Calculated properties

A Zn atom (bonded to 4 O; 3.97 Å from the defect) at an O vacancy holding two H (charge 0; as two H on metals; the missing O was bonded to 4 Zn; nearest metals Zn at 1.9 Å, Zn at 1.9 Å, Zn at 2.3 Å, Zn at 2.4 Å and Zn at 3.1 Å) in non-crystalline In-Zn oxide of metal composition In:Zn = 1:5 was studied in LAK on r²SCAN geometries (remark: such values missed their lab check; a learned potential made the glass), where its quadrupole coupling C_Q of ⁶⁷Zn equals -14.1 MHz.
Within DFT-r2SCAN, a Zn atom (with a share of the trapped electrons; neighbours O at 1.98 and 2.07 Å; nearest metal Ga at 2.47 Å; 1.25 Å from the defect) at an O vacancy (charge 0; the missing O was bonded to 2 Ga and 1 Zn; nearest metals Zn at 1.3 Å, Ga at 1.5 Å, Ga at 2.9 Å, Ga at 3.2 Å and Ga at 3.3 Å) in amorphous 1:4:1 indium-gallium-zinc oxide (remark: such values missed their lab check; a learned potential made the glass; the sign means little, as η is near 1) is found to have a quadrupole coupling C_Q of ⁶⁷Zn of -33.0 MHz and a field-gradient asymmetry η of 0.93.
Within r²SCAN with semicore states, a Zn atom (bonded to 4 O at 1.89 to 2.12 Å) in amorphous Ga-Zn oxide (Ga:Zn = 2:1) (defect-free, quenched sample 6) (remark: such values missed their lab check; a learned potential made the glass; the sign means little, as η is near 1) is found to have a quadrupole coupling C_Q of ⁶⁷Zn of 17.7 MHz.
Within HSE06 on r²SCAN geometries, a Zn atom (bonded to 5 O; to 4 O without the defect; 2.40 Å from the defect) at interstitial H (charge -1; as a hydroxyl; nearest metals Zn at 2.4 Å, In at 2.5 Å, Zn at 2.8 Å, Zn at 2.8 Å and Zn at 2.9 Å) in non-crystalline In-Zn oxide of metal composition In:Zn = 2:1 (remark: such values missed their lab check; a learned potential made the glass; it may ionize in a larger cell; metals trap two of the electrons, and in HSE06 such forms are almost never as stable as charge +1; includes a lasting rearrangement of the glass) is found to have a quadrupole coupling C_Q of ⁶⁷Zn of 27.4 MHz.
A Zn atom (bonded to 3 O; to 4 O without the defect; 2.50 Å from the defect) at an O vacancy holding two H (charge +2; as one H on metal and a hydroxyl; the missing O was bonded to 1 Ga and 2 Zn; nearest metals Ga at 1.9 Å, Zn at 2.0 Å, Zn at 2.5 Å, Ga at 3.3 Å and Zn at 3.4 Å) in amorphous 1:1:2 indium-gallium-zinc oxide was studied in DFT-r2SCAN (remark: such values missed their lab check; a learned potential made the glass), where its quadrupole coupling C_Q of ⁶⁷Zn equals 51.2 MHz and its field-gradient asymmetry η equals 0.57.
Within LAK on r²SCAN geometries, a Zn atom (bonded to 4 O; to 5 O without the defect; 2.60 Å from the defect) at an O vacancy holding two H (charge 0; as two H on metals; the missing O was bonded to 4 In; nearest metals In at 2.1 Å, In at 2.2 Å, In at 2.5 Å, In at 2.5 Å and Ga at 3.6 Å) in amorphous 3:1:2 indium-gallium-zinc oxide (remark: such values missed their lab check; a learned potential made the glass) is found to have a quadrupole coupling C_Q of ⁶⁷Zn of -25.4 MHz.
Within DFT-r2SCAN, a Zn atom (bonded to 4 O; 3.65 Å from the defect) at interstitial H (charge -1; as H on metal; nearest metals In at 1.8 Å, Zn at 2.5 Å, Zn at 2.6 Å, Zn at 2.7 Å and Zn at 3.2 Å) in non-crystalline In-Zn oxide of metal composition In:Zn = 1:3 (remark: such values missed their lab check; a learned potential made the glass; usually not the lowest form at this charge) is found to have a quadrupole coupling C_Q of ⁶⁷Zn of -16.4 MHz and a field-gradient asymmetry η of 0.72.
Within DFT-r2SCAN, a Zn atom (neighbours O at 1.91, 1.93 and 2.05 Å; H at 1.70 Å; nearest metal Zn at 2.52 Å; 1.7 Å from the defect) at an O vacancy holding one H (charge +1; as H on metal; the missing O was bonded to 1 In and 3 Zn; nearest metals Zn at 1.9 Å, Zn at 2.3 Å, Zn at 2.5 Å, In at 2.8 Å and Zn at 3.8 Å) in amorphous 2:1:2 indium-gallium-zinc oxide (remark: such values missed their lab check; a learned potential made the glass; the sign means little, as η is near 1) is found to have a quadrupole coupling C_Q of ⁶⁷Zn of 19.9 MHz and a field-gradient asymmetry η of 0.98.
A Zn atom (bonded to 4 O at 1.96 to 1.99 Å) in non-crystalline Ga-Zn oxide of metal composition Ga:Zn = 1:1 (defect-free, quenched sample 4) was studied in r²SCAN with semicore states (remark: such values missed their lab check; a learned potential made the glass), where its quadrupole coupling C_Q of ⁶⁷Zn equals -8.0 MHz.
Within HSE06 on r²SCAN geometries, a Zn atom (bonded to 4 O; 3.39 Å from the defect) at an O vacancy (charge +2; the missing O was bonded to 2 In and 2 Zn; nearest metals Zn at 2.1 Å, Zn at 2.2 Å, In at 2.3 Å, In at 2.8 Å and In at 3.3 Å) in non-crystalline In-Zn oxide of metal composition In:Zn = 1:1 (remark: such values missed their lab check; a learned potential made the glass) is found to have a quadrupole coupling C_Q of ⁶⁷Zn of 17.5 MHz.
A Zn atom (neighbours O at 1.92, 1.92 and 1.94 Å; nearest metal Zn at 2.86 Å; 2.52 Å from the defect) at an O vacancy (charge +2; the missing O was bonded to 1 In and 3 Zn; nearest metals Zn at 2.0 Å, Zn at 2.1 Å, Zn at 2.5 Å, In at 2.8 Å and In at 2.9 Å) in non-crystalline In-Zn oxide of metal composition In:Zn = 1:2 was studied in HSE06 on r²SCAN geometries (remark: such values missed their lab check; a learned potential made the glass; includes a lasting rearrangement of the glass), where its quadrupole coupling C_Q of ⁶⁷Zn equals 47.1 MHz and its field-gradient asymmetry η equals 0.38.
A Zn atom (bonded to 4 O and 1 H; to 4 O without the defect; 2.06 Å from the defect) at interstitial H (charge -1; as H on metal; nearest metals Ga at 1.5 Å, Zn at 2.1 Å, Ga at 2.5 Å, Ga at 2.8 Å and Ga at 2.9 Å) in non-crystalline Ga-Zn oxide of metal composition Ga:Zn = 5:1 was studied in DFT-r2SCAN (remark: such values missed their lab check; a learned potential made the glass; usually not the lowest form at this charge), where its quadrupole coupling C_Q of ⁶⁷Zn equals 20.8 MHz and its field-gradient asymmetry η equals 0.18.
Within r²SCAN with semicore states, a Zn atom (bonded to 4 O at 1.92 to 2.17 Å) in amorphous 1:1:4 indium-gallium-zinc oxide (defect-free, quenched sample 5) (remark: such values missed their lab check; a learned potential made the glass) is found to have a quadrupole coupling C_Q of ⁶⁷Zn of 34.1 MHz.
Within DFT-r2SCAN, a Zn atom (bonded to 4 O; 3.20 Å from the defect) at two interstitial H from a split H2 (charge 0; as one H on metal and a hydroxyl; the metals nearest to either H are Zn at 1.7 Å, Zn at 1.8 Å, Zn at 2.2 Å, In at 2.6 Å and In at 2.8 Å) in amorphous 2:1:3 indium-gallium-zinc oxide (remark: such values missed their lab check; a learned potential made the glass) is found to have a quadrupole coupling C_Q of ⁶⁷Zn of 18.2 MHz and a field-gradient asymmetry η of 0.88.
Within LAK on r²SCAN geometries, a Zn atom (bonded to 3 O and 1 H; to 4 O without the defect; 1.77 Å from the defect) at an O vacancy holding one H (charge +1; as H on metal; the missing O was bonded to 1 Ga and 3 Zn; nearest metals Ga at 1.7 Å, Zn at 2.0 Å, Zn at 2.1 Å, Zn at 2.6 Å and Zn at 3.4 Å) in amorphous 1:3:6 indium-gallium-zinc oxide (remark: such values missed their lab check; a learned potential made the glass; the sign means little, as η is near 1) is found to have a quadrupole coupling C_Q of ⁶⁷Zn of -26.9 MHz.
A Zn atom (bonded to 4 O; 2.73 Å from the defect) at an O vacancy holding one H (charge -1; as H on metal; the missing O was bonded to 3 In and 1 Zn; nearest metals In at 1.7 Å, Zn at 1.7 Å, In at 2.1 Å, In at 2.5 Å and Ga at 3.6 Å) in amorphous InGaZnO₄ was studied in LAK on r²SCAN geometries (remark: such values missed their lab check; a learned potential made the glass; it may ionize in a larger cell; metals trap two of the electrons, and in HSE06 such forms are almost never as stable as charge +1), where its quadrupole coupling C_Q of ⁶⁷Zn equals 18.6 MHz.